First-principles data

formula	space group	case	theory	result
vanadium cobalt germanide VCoGe	Pnma	-	OFR2	near-Fermi-level density of states (DOS, window half-width ≈ 0.4 eV) 0.853 states/eV per atom
Mn$_{2}$Cd$_{5}$Ga intermetallic	Pbam	at the lattice parameters of Mn$_{2}$Zn$_{5}$Ga	MS0	near-Fermi-level density of states (DOS, window half-width ≈ 0.4 eV) 0.392 states/eV per atom; spin polarisation of the electronic states near the Fermi level -34.79 %; maximum site-projected spin moment 3.146 Bohr magnetons